Computed values

According to r²SCAN, YbCr2Al20 (Fd-3m, cubic) has an interband ε2 (0.5 eV) of 151, an interband ε2 (0.75 eV) of 121, an interband ε2 (1 eV) of 89, an interband ε2 (1.25 eV) of 58, an interband ε2 (1.5 eV) of 45 and an interband ε2 (2 eV) of 33.

At the r²SCAN level, ZrAg9 (C2/m, monoclinic) shows an interband ε2 (3 eV) of 8.2 and an interband ε2 (5 eV) of 5.4.

According to r²SCAN, LaMgSn2 (I-42m, tetragonal) has an interband ε2 (3 eV) of 17 and an interband ε2 (5 eV) of 6.7.

According to r²SCAN, Ta2VB4 (Immm, orthorhombic) has an interband ε2 (0.5 eV) of 50, an interband ε2 (0.75 eV) of 30, an interband ε2 (1 eV) of 28, an interband ε2 (1.25 eV) of 27, an interband ε2 (1.5 eV) of 20 and an interband ε2 (2 eV) of 19.

According to r²SCAN, Sc2HfB6 (P6/mmm, hexagonal) has an interband ε2 (0.5 eV) of 38, an interband ε2 (0.75 eV) of 12, an interband ε2 (1 eV) of 4.8, an interband ε2 (1.25 eV) of 2.4, an interband ε2 (1.5 eV) of 1.4 and an interband ε2 (2 eV) of 5.6.

At the r²SCAN level, VFe2Ir (P4/mmm, tetragonal) shows an interband ε2 (0.5 eV) of 44, an interband ε2 (0.75 eV) of 33, an interband ε2 (1 eV) of 27, an interband ε2 (1.25 eV) of 25, an interband ε2 (1.5 eV) of 30 and an interband ε2 (2 eV) of 55.

According to r²SCAN, CaNi3AgB (P6/mmm, hexagonal) has an interband ε2 (0.5 eV) of 40, an interband ε2 (0.75 eV) of 47, an interband ε2 (1 eV) of 38, an interband ε2 (1.25 eV) of 28, an interband ε2 (1.5 eV) of 19 and an interband ε2 (2 eV) of 19.

According to r²SCAN, Cu6AuGa2 (Immm) has an interband ε2 (0.5 eV) of 62, an interband ε2 (0.75 eV) of 48, an interband ε2 (1 eV) of 54, an interband ε2 (1.25 eV) of 39, an interband ε2 (1.5 eV) of 22 and an interband ε2 (2 eV) of 9.6.

According to r²SCAN, Zn11GaSn (C2/m, monoclinic) has an interband ε2 (3 eV) of 7.2 and an interband ε2 (5 eV) of 1.5.

At the r²SCAN level, NbNiZn (Pmma) shows an interband ε2 (0.5 eV) of 43, an interband ε2 (0.75 eV) of 43, an interband ε2 (1 eV) of 42, an interband ε2 (1.25 eV) of 35, an interband ε2 (1.5 eV) of 35 and an interband ε2 (2 eV) of 31.

At the r²SCAN level, WTcIr2 (Cmcm, orthorhombic) shows an interband ε2 (0.5 eV) of 60, an interband ε2 (0.75 eV) of 42, an interband ε2 (1 eV) of 41, an interband ε2 (1.25 eV) of 29, an interband ε2 (1.5 eV) of 23 and an interband ε2 (2 eV) of 30.

At the r²SCAN+rVV10 level, Ca5Ag2Bi5 (C2/m, monoclinic) shows an interband ε2 (0.5 eV) of 3.4, an interband ε2 (0.75 eV) of 9.9, an interband ε2 (1 eV) of 14, an interband ε2 (1.25 eV) of 13, an interband ε2 (1.5 eV) of 15 and an interband ε2 (2 eV) of 21.